Calculated properties

NF3 on a Si(100)-(2×1) slab whose dimers each hold one NH2 and one H, with all NH2 on the same side of the row (coverage 0.85 per nm², reacted: split into N (on Si) and 3 × F (on Si), 3 F-N bonds opened) was studied in RPBE-D3//r²SCAN+rVV10 (remark: not checked against measurements; other products may be lower), where its ΔE_ads, reactive, from the gas phase (exothermic < 0) equals -9.74 eV.
MoF6 adsorbed on amorphous SiO2 with 2.1 OSiMe3 and 2.1 OH per nm² (coverage 0.69 per nm², reacted: split into MoCH3F5 (with CH3 from the surface, unbound) and F (on Si), 1 Mo-F bond opened) was studied in rev-vdW-DF2//r²SCAN+rVV10 (remark: not checked against measurements; one small patch, and a learned potential made the glass; the surface is metastable, as it has a lower form; other products may be lower), where its ΔE_ads, reactive, from the gas phase (exothermic < 0) equals -0.66 eV.